DFT results

Calculations on BaCdBiF in P4/nmm with r²SCAN yield a calculated band-gap energy of 0.4 eV. With GGA-PBEsol, we obtain for SiO2 in P6222 (-2% biaxial strain in the (0001) plane) a calculated band-gap energy of 5.5 eV. In the lab, unstrained SiO2 (amorphous, fused silica) shows a band gap of 9.0 eV (298 K).